First-principles data

Cd2AuPd [Fm-3m, no. 225] (wavelength: 633, thickness: 10) was studied in PBEsol, where its minimum plasma frequency over polarization directions equals 8.35 eV, its middle principal plasma frequency normalised by the highest equals 1, its reflectance at 633 nm equals 84 %, its plasmonic quality factor −ε_1/ε_2 at 633 nm equals 3.20, its CIELAB L* equals 82 and its a* value equals 10.